| Compound | Symmetry | Case | Theory | Result |
|---|---|---|---|---|
| rhombohedral Nb-W-Co-Ni compound Nb4W2CoNi | R-3m | under biaxial strain of -1% in the (0001) plane | PBEsol+DMFT | maximum instantaneous local moment of a d shell 1.734 μB |
| tetragonal ordered Zr0.5Ti0.5Co | P4/mmm | P4/mmm-ordered, unlike-pair fraction 33% | PBEsol+DMFT | maximum instantaneous local moment of a d shell 1.612 μB |
| monoclinic Fe2MoTe6 (iron molybdenum telluride) | C2/m | - | PBEsol+DMFT | maximum instantaneous local moment of a d shell 1.839 μB; quasiparticle mass renormalization 1.338 |